Computed values

MnFeBr6 (R3) / rev-vdW-DF2 / largest on-site spin moment: 3.580 μ_B